Simulation summary

Calculations on the (10-10) surface of α-cobalt in P6_3/mmc (film 8.5 angstroms in thickness) with RPBE yield a N(E) within ~0.2 eV of EF of 0.941 states/eV per atom, a spin polarization near EF of -68.27 % and a maximum atom-resolved spin moment of 1.790 Bohr magnetons.